Computed values

Cd3Zn3S2Te2Se2 (Pm) was studied in Stillinger-Weber (force field), where its bulk modulus B equals 63 GPa.